r2SCAN gives CeNaSe2 (R-3m) a largest atomic moment of 1.01 μB, a magnetisation of 0.00 T and a lead of parallel spins over the best other order of 0.0 meV per magnetic atom.
r2SCAN+rVV10 gives V2LiF7 (P-1) (remark: the magnetic order is undecided) a largest atomic moment of 1.55 μB, a magnetisation of 0.44 T and a lead of parallel spins over the best other order of 0.0 meV per magnetic atom.
r2SCAN predicts that CoGeS3 (P42/mcm) has a largest atomic moment of 2.18 μB, a magnetisation of 0.00 T and a lead of parallel spins over the best other order of -143 meV per magnetic atom.
r2SCAN predicts that CuRhMn2 (I4/mmm) has a largest atomic moment of 3.85 μB, a magnetisation of 0.00 T, a size of the spin polarisation at Fermi level of 0.0 % and a lead of parallel spins over the best other order of -186 meV per magnetic atom.